{"formula": "P42/mnm CrO2(100) on P4/nmm Bi2OS2(001)", "xc": "r2SCAN+rVV10", "shortest distance across [Å]": 3.03, "interface dipole [eV]": 1.08}
{"formula": "P42/mnm RuO2(110) on Fm-3m MgO(100)", "xc": "r2SCAN+rVV10", "shortest distance across [Å]": 2.07, "interface dipole [eV]": 1.28}
{"formula": "InGaSb2(001) (P-4m2) [zincblende (100)]/Cu2O(110) (Pn-3m) junction", "xc": "r2SCAN+rVV10", "shortest distance across [Å]": 2.21}
{"formula": "C(110) (Fd-3m)/InP(110) (F-43m) junction", "xc": "r2SCAN+rVV10", "shortest distance across [Å]": 1.88}
{"formula": "Au(111) (Fm-3m)/BeS(110) (F-43m) junction", "xc": "r2SCAN+rVV10", "shortest distance across [Å]": 2.52, "interface dipole [eV]": 0.501}
{"formula": "V3B2(110) (P4/mbm)/Te4O9(0001) (R-3) junction", "xc": "r2SCAN+rVV10", "shortest distance across [Å]": 1.71, "interface dipole [eV]": -0.883}
{"formula": "Pnnm Pd2B(010) on Cmce Ba5Sb4(201), fit 3", "xc": "r2SCAN+rVV10", "shortest distance across [Å]": 2.42, "interface dipole [eV]": 1.70}
{"formula": "PtTe2(0001) (P-3m1)/LaAsTe(100) (Pnma) junction", "xc": "r2SCAN+rVV10", "shortest distance across [Å]": 3.27, "interface dipole [eV]": 1.91}
{"formula": "AuSn(10-10) (P6_3/mmc)/CaHI(001) (P4/nmm) junction", "xc": "r2SCAN+rVV10", "shortest distance across [Å]": 3.42, "interface dipole [eV]": 0.287}
{"formula": "Fm-3m Au(100) on I41/amd In2S3(001)", "xc": "r2SCAN+rVV10", "shortest distance across [Å]": 2.51, "interface dipole [eV]": 0.115}
{"formula": "P63/mmc Re(0001) on P41212 SiO2(100), fit 4", "xc": "r2SCAN+rVV10", "shortest distance across [Å]": 2.01}
{"formula": "CoSi2(111) (Fm-3m)/AlN(10-10) (P6_3mc) junction, fit 2", "xc": "r2SCAN+rVV10", "shortest distance across [Å]": 1.81, "interface dipole [eV]": 1.51}
{"formula": "Cu3VS4(110) (P-43m)/SiO2(10-10) (P3_221) junction", "xc": "r2SCAN+rVV10", "shortest distance across [Å]": 1.81}
{"formula": "TaNi2(110) (I4/mmm)/C(111) (Fd-3m) junction", "xc": "r2SCAN+rVV10", "shortest distance across [Å]": 2.09}
{"formula": "Pm-3m LiTl(100) on I4/mcm Ba3SiO5(001)", "xc": "r2SCAN+rVV10", "shortest distance across [Å]": 1.82, "interface dipole [eV]": 2.69}
{"formula": "LaZn5(10-10) (P6/mmm)/NaErS2(10-14) (R-3m) junction", "xc": "r2SCAN+rVV10", "shortest distance across [Å]": 2.33, "interface dipole [eV]": 0.730}
{"formula": "Sb2Te(0001) (P-3m1)/FeGa3(111) (P4_2/mnm) junction", "xc": "r2SCAN+rVV10", "shortest distance across [Å]": 2.47, "interface dipole [eV]": 0.600}
{"formula": "P-3m1 Ti2O(0001) on F-43m InAs(111)A", "xc": "r2SCAN+rVV10", "shortest distance across [Å]": 2.49, "interface dipole [eV]": 0.454}
{"formula": "SrTl(110) (Pm-3m)/BaMg2As2(0001) (P-3m1) junction", "xc": "r2SCAN+rVV10", "shortest distance across [Å]": 2.93, "interface dipole [eV]": -0.0461}
{"formula": "Cu2SnTe3(010) (Imm2)/PtO2(010) (Pnnm) junction", "xc": "r2SCAN+rVV10", "shortest distance across [Å]": 1.93, "interface dipole [eV]": -2.32}
{"formula": "Ca4Bi2O(001) (I4/mmm)/SiO2(001) (I-42d) junction", "xc": "r2SCAN+rVV10", "shortest distance across [Å]": 2.13, "interface dipole [eV]": -2.41}
{"formula": "Pm-3m SrTl(100) on I-42d CuPN2(101)", "xc": "r2SCAN+rVV10", "shortest distance across [Å]": 2.37, "interface dipole [eV]": -2.02}
{"formula": "AuSn4(010) (Ccce)/CdO(100) (Fm-3m) junction", "xc": "r2SCAN+rVV10", "shortest distance across [Å]": 2.22, "interface dipole [eV]": 0.727}
{"formula": "Pnma Ru4Si3(010) on R-3m CdCN2(01-12)", "xc": "r2SCAN+rVV10", "shortest distance across [Å]": 1.83, "interface dipole [eV]": 0.945}
{"formula": "LaZn(110) (Pm-3m)/Ba2HfS4(001) (I4/mmm) junction", "xc": "r2SCAN+rVV10", "shortest distance across [Å]": 2.44, "interface dipole [eV]": 0.709}
{"formula": "P63/mmc NbSe2(0001) on Fmmm Cs2P3(001)", "xc": "r2SCAN+rVV10", "shortest distance across [Å]": 3.44, "interface dipole [eV]": 4.24}
{"formula": "Cu(100) (Fm-3m)/BiVO4(010) (Pbcn) junction", "xc": "r2SCAN+rVV10", "shortest distance across [Å]": 1.97, "interface dipole [eV]": -0.391}
{"formula": "Fe(110) (Im-3m)/SrZrO3(110) (Pm-3m) junction", "xc": "r2SCAN+rVV10", "shortest distance across [Å]": 2.08, "interface dipole [eV]": 1.79}
{"formula": "Co2MnSi(110) (Fm-3m)/Ba2ZnO3(001) (C2/c) junction", "xc": "r2SCAN+rVV10", "shortest distance across [Å]": 1.74, "interface dipole [eV]": 2.68}
{"formula": "YCu5(10-10) (P6/mmm)/Sr4P2O(101) (I4/mmm) junction", "xc": "r2SCAN+rVV10", "shortest distance across [Å]": 2.30, "interface dipole [eV]": 2.53}
{"formula": "ZrGe2(010) (Cmcm)/CdSe(100) (F-43m) junction", "xc": "r2SCAN+rVV10", "shortest distance across [Å]": 2.69, "interface dipole [eV]": -2.62}
{"formula": "NiSi2(110) (Fm-3m)/CaBr2(110) (Pnnm) junction", "xc": "r2SCAN+rVV10", "shortest distance across [Å]": 2.66, "interface dipole [eV]": 0.202}